Simulation summary

We ran PET-OMat-S (machine-learned potential) on Ti2PdNi3Al2 in P-4m2, No. 115 and found that its lowest optical phonon at the zone centre (negative if imaginary) is 56.47 cm⁻¹.
We ran MACE-MPA-0+D3(BJ) (machine-learned potential) on β-oxalic acid (P = 1 GPa) (remark: doubtful: it relaxed to a cell whose proportions differ from the given one's by over 8%) and found that its lowest optical phonon at the zone centre (negative if imaginary) is 33.97 cm⁻¹.
When Ag2Al in C2/m, No. 12 is calculated with PET-MAD-S 1.6 (machine-learned potential) (remark: without LO-TO splitting), the highest zone-center phonon is 247 cm⁻¹.
We ran GGA-PBEsol on NbNi4Ga in C2/m (-1% biaxial strain in the (010) plane) and found that its density of states within about 0.2 eV of the Fermi level is 0.611 states/eV per atom, its energy relative to the unstrained cell is 1.249 meV/atom and its mean in-plane stress, positive in tension is -1.879 GPa.
We ran GGA-PBEsol on LiSc3Pd4 in Im-3m and found that its density of states within about 0.4 eV of the Fermi level is 0.615 states/eV per atom, its shear modulus (Hill average) is 29.16 GPa, its Young's modulus (Hill average) is 80.46 GPa, its highest zone-centre vibration of the computed cell is 339.0 cm⁻¹, its energy of mixing from ScPd and LiPd in the Pm-3m structure is -11.88 meV/atom and its Poisson's ratio (Hill average) is 0.380.
We ran HSE06 hybrid DFT on Cs3RbAuI2Cl in Pm, No. 6 (remark: doubtful: it includes the strain energy of another functional's geometry) and found that its energy of mixing from Rb4AuI2Cl and Cs4AuI2Cl in the P2/m structure is 4.477 meV/atom.
We ran HSE06 hybrid DFT on LiCd2AlSe4 in I-42m, No. 121 and found that its calculated smallest direct gap is 2.632 eV.
We ran MS-B86bl on TiIr2Ga in Fm-3m, No. 225 and found that its density of states within about 0.2 eV of the Fermi level is 1.225 states/eV per atom and its mean Fermi velocity is 1.880 10⁵ m/s.
When BeCd3Te4 in I-42m is calculated with GGA-PBEsol, the volume is 30.7 Å³ per atom.
We ran r2SCAN meta-GGA on Sr2MgCu in P4mm, No. 99 (same cell size and shape as Sr2MgAg) and found that its resistivity times mean free path, ρλ (along c) is 17.23 10⁻¹⁶ Ω m².
We ran r2SCAN meta-GGA on In2Ga3PAs4 in R3m, No. 160 (remark: without LO-TO splitting) and found that its highest zone-center phonon is 358 cm⁻¹.
When TaRuAs in F-43m (+3% biaxial strain in the (111) plane, other dimensions held) is calculated with r2SCAN meta-GGA, the mean distance to the nearest neighbour is 2.590 Å, the shortest distance from Ta to its first shell of neighbours is 2.586 Å and the longest distance from Ta to its first shell of neighbours is 2.636 Å.